PBEsol predicts that Y-substituted rutile TiO2 (8-f.u. supercell, 2 Y_Ti, 1 oxygen vacancy) ((101) film with in-plane lattice fixed to MoO2, most favorable arrangement found, P1 symmetry, in the ideal rutile frame, one domain, fixed-cell response at 0 K) (remark: the same calculation in r2SCAN+rVV10 missed its lab check; undoped rutile TiO2 comes out much too soft) has a ⟨εs⟩ of 34.5, a total (electronic + ionic) out-of-plane dielectric constant of 41.1, a static dielectric constant along a of 28.9, a static dielectric tensor component εbb of 30.1 and a static dielectric constant along c of 44.5.

r2SCAN+rVV10 on rev-vdW-DF2 geometries gives an ordered monolayer of the phosphonic acid C11H25O4P (R-PO(OH)2 → RPO3H* + H*, R = 11-hydroxyundecyl, H* on a surface anion) on clean monoclinic HfO2(001) (surface density 3.79 molecules per nm², 1 in each cell) (remark: not checked against measurements; includes a rearrangement of the surface) a per-molecule reaction energy ΔEr (from the uncoated surface and gaseous reactant, ΔEr < 0 favorable) of -4.79 eV.

RPBE//rev-vdW-DF2 predicts that the reaction CH3NH* → CH3* + NH* on Al-terminated Al3Ta(110) (remark: not checked against measurements) has a ΔrE for separately adsorbed species of -0.20 eV.

HSE06 gives a Si atom (bonded to 2 O at 1.67 Å, 1 B at 1.94 Å and 1 Ge at 2.42 Å; bonded to the added B; 0.5 Å into the amorphous SiO2 from the interface) at a Si dangling bond (backed by two Si and one Ge, a centre of the Pb family) with B in place of the Si (charge -1; spin moment 1 μB; 1.1 Å into the Si0.5Ge0.5 from the interface) in a stack of SiO2 on Si0.5Ge0.5(001) strained to Si (remark: one small model of the interface; the alloy is an ordered stand-in) a ground-state intrinsic atomic orbital (IAO) charge on the silicon atom of 1.19 e.

PBEsol predicts that the P21/c monoclinic phase of ZrO2 with Al dopants on 6.25% of cation sites and W co-dopants on 3.12% (relaxed lattice parameters and positions (zero stress), one Zr29Al2WO64 SQS, no configurational averaging) has a mean static dielectric constant at fixed strain of 20.8, a smallest principal component of the clamped static dielectric tensor of 17.2, a middle eigenvalue of the static dielectric tensor at fixed strain of 21.6 and a highest principal static k value at fixed strain of 23.8.

r2SCAN + T-matrix gives Re on Al's site in alpha-Al2O3 in R-3c (charge +1, 3 unpaired electrons) (remark: not checked against measurements; the defect's scattering is probably a little low; a weak resonance can come from the cell's size; leaves out scattering by the defect's spin or reorientation) a resonant frequency of phonon–defect scattering of 4.1 THz.

r2SCAN-D4//ωB97X-D3(BJ) predicts that gaseous MoSCl4 (name: tetrachlorosulfidomolybdenum) (remark: not checked against measurements) has an IE_v of 10.12 eV, an adiabatic IE with rearrangement upon ionization of 9.06 eV, a vertical electron affinity of 3.51 eV, an electron affinity (adiabatic) of 3.81 eV and a vertical detachment energy (VDE) of the anion of 3.84 eV.

ωB97M-V without VV10//ωB97X-D3(BJ) gives gaseous Ru(O2CH) (name: (formato)ruthenium) a dipole moment μ of 3.07 D.

rev-vdW-DF2 gives the reaction SiH2OC(CH3)(CHC(CH3)(O))* → SiHOC(CH3)(CHC(CH3)(O))* + H* on Rh(211) (remark: not checked against measurements; a bond is so stretched that an adsorbate may be little more than its pieces) a ΔrE for separately adsorbed species of -0.60 eV.

HSE06 (relaxed in HSE06) gives a-In-Ga-Zn-O (In:Ga:Zn = 2:1:2) containing an H_i defect (averaged over samples, EF at the CBM, relative to ½H2) (remark: a learned potential made the glass; not checked against measurements) a formation energy at the most stable site in charge state +1 of -1.26 eV and a most-stable-site formation energy (charge -1, only hydridic H counted at -1) of 0.81 eV.

r2SCAN+rVV10 gives the etch step (*Ge)2GeCl2 → the surface without it + GeCl2(g) (GeCl2 leaving; once the site has reacted with 1 Cl2) on Si0.5Ge0.5(100)-(2×1), with one Cl on each dimer atom (at a site where one Ge atom starts bonded to Cl at 2.14, Cl at 2.25, Ge at 2.43, Ge at 2.53 Å, 1.22 nm² cell) (remark: not checked against measurements; includes the strain of a crowded layer; one random arrangement of the alloy) a surface reaction energy before product desorption of 0.49 eV.

RPBE//rev-vdW-DF2 predicts that the reaction cyclo[C(CH2CH3)(SiH3)CHCHCHCH]* → cyclo[C(CH2CH3)(SiH2)CHCHCHCH]* + H* on Ni-terminated δ-Ni2Si(100) (axes b < a < c) (remark: not checked against measurements) has a ΔrE for separately adsorbed species of -0.11 eV.